Calculated properties

Q: What does r²SCAN give for the 10 non-hydroxyl O atoms (those within 4 Å of the defect) at interstitial H (charge +1; as a hydroxyl; nearest metals In at 2.5 Å, Zn at 2.5 Å, In at 2.7 Å, In at 2.7 Å and Zn at 2.7 Å) in amorphous multicomponent oxide with In, Ga and Zn cations in a mole ratio of 1:1:2 (remark: not checked against measurements; a learned potential made the glass; without the cell's charged background, about 0.2 eV higher per unit of positive charge)?
A: The mean initial-state chemical shift in O 1s binding energy with respect to the same sites in the defect-free host is 0.15 eV.

Q: What does PBEsol on HSE06 geometries give for the model's 9 O atoms bonded to one Hf and one Si in the amorphous SiO2 in a stack of a-Hf0.5Zr0.5O2/a-SiO2 stack (remark: atoms' shifts narrowly missed their lab check; one small model of the interface; includes this model's interface dipole)?
A: The average initial-state O 1s core-level shift relative to the mean binding energy inside the amorphous Hf0.5Zr0.5O2 is -0.47 eV, the min ΔEB(O 1s, initial state) relative to the amorphous Hf0.5Zr0.5O2 interior mean is -0.72 eV and the O 1s ΔBE_max (initial state, vs. a-Hf0.5Zr0.5O2 interior mean) is -0.12 eV.

Q: What does r²SCAN give for the 12 non-hydroxyl O atoms (those within 4 Å of the defect) at interstitial H (charge +1; as a hydroxyl; nearest metals Ga at 2.3 Å, Zn at 2.4 Å, Zn at 2.5 Å, Ga at 2.6 Å and Zn at 3.2 Å) in non-crystalline InGaZnO4 formed by cooling at 3 kelvin per picosecond (remark: not checked against measurements; a learned potential made the glass; without the cell's charged background, about 0.2 eV higher per unit of positive charge)?
A: The mean initial-state chemical shift in O 1s binding energy with respect to the same sites in the defect-free host is 0.01 eV.

Task: estimate the r²SCAN result for the 108 O atoms in amorphous In-Ga oxide (In:Ga = 1:1) (defect-free, quenched sample 4) (remark: not checked against measurements; a learned potential made the glass).
Answer: O 1s XPS binding energy shift from the all-O average (initial-state approximation, mean of the 42 sites bonded to 1 In and 2 Ga) 0.07 eV

Q: What does r²SCAN give for the 11 non-hydroxyl O atoms (those within 4 Å of the defect) at interstitial H (charge -1; as a hydroxyl; nearest metals Ga at 2.3 Å, Zn at 2.4 Å, Ga at 2.7 Å, Ga at 2.8 Å and Zn at 2.9 Å) in amorphous GaZnO_x (Ga/Zn = 1/2) (remark: not checked against measurements; a learned potential made the glass; metals trap two of the electrons, and in HSE06 such forms are almost never as stable as charge +1; without the cell's charged background, about 0.2 eV higher per unit of positive charge)?
A: The mean initial-state chemical shift in O 1s binding energy with respect to the same sites in the defect-free host is -0.17 eV.

Task: estimate the PBEsol on HSE06 geometries result for the model's 5 O atoms bonded to two Ga and one Zn in the amorphous InGaZnO4 in a stack of amorphous Al2O3 on amorphous InGaZnO4 (remark: atoms' shifts narrowly missed their lab check; one small model of the interface).
Answer: average initial-state O 1s core-level shift relative to the mean binding energy inside the amorphous InGaZnO4 -0.08 eV, min ΔEB(O 1s, initial state) relative to the amorphous InGaZnO4 interior mean -0.21 eV and O 1s ΔBE_max (initial state, vs. a-InGaZnO4 interior mean) 0.04 eV

Task: estimate the r²SCAN result for the 91 O atoms in amorphous multicomponent oxide with In, Ga and Zn cations in a mole ratio of 2:1:2 (pristine, quenched model 3) (remark: not checked against measurements; a learned potential made the glass).
Answer: average initial-state O 1s binding energy shift of the 4 atoms coordinated by 1 In, 1 Ga and 1 Zn relative to the overall O average -0.30 eV, average initial-state O 1s binding energy shift of the 6 atoms coordinated by 1 In, 1 Ga and 2 Zn relative to the overall O average 0.06 eV and O 1s XPS binding energy shift from the all-O average (initial-state approximation, mean of the 8 sites bonded to 1 In and 3 Zn) -0.03 eV

Q: What does r²SCAN give for the 14 O atoms (those within 4 Å of the defect) at an O vacancy holding one H (charge +1; as H on metal; the missing O was bonded to 1 In and 2 Ga; nearest metals Ga at 1.8 Å, In at 1.9 Å, Ga at 2.2 Å, Ga at 3.6 Å and Ga at 3.7 Å) in amorphous multicomponent oxide with In, Ga and Zn cations in a mole ratio of 1:2:1 (remark: not checked against measurements; a learned potential made the glass; includes a lasting rearrangement of the glass; without the cell's charged background, about 0.2 eV higher per unit of positive charge)?
A: The mean initial-state chemical shift in O 1s binding energy with respect to the same sites in the defect-free host is -0.10 eV.